Q: What does transition-state theory on r²SCAN+rVV10 give for the reaction GeH4(g) → GeH3* + H* (dissociative adsorption) at neighbouring atoms of two dimers in one row (bare Ge and bare Ge) on clean silicon (001) surface with a 2×1 reconstruction (2.36 nm² cell) (remark: this method missed its lab check on barriers; a state with two lone dangling bonds may have a lower, spin-polarized form)?
A: The log10(k/s⁻¹) from the adsorbed state at 800 °C is 9.4 and the log10(k/s⁻¹) from the adsorbed state at 1000 °C is 9.8.

Task: estimate the transition-state theory on r²SCAN+rVV10 result for the reaction Ge2H6(g) → Ge2H5* + H* (dissociative adsorption) at two neighbouring rebonded atoms at a step's foot (bare Si and bare Si) on otherwise H-terminated Si(001)-(2×1) with rebonded SB steps (4.73 nm² cell) (remark: this method missed its lab check on barriers; the saddle may be that of another motion).
Answer: log10(k/s⁻¹) from the adsorbed state at 800 °C 12.0 and log10(k/s⁻¹) from the adsorbed state at 1000 °C 12.0